Computed values

Crystal, Space group, Functional, Remark, Result
SrAl2C2, P-3m1, DFT-PBEsol, without LO-TO splitting, highest phonon wavenumber at q = 0 (without LO–TO splitting) 558 1/cm
AgCuMgSiSe4, I-4, DFT (LDA), -, hole effective mass m_h* harmonically averaged over directions 0.244 m_0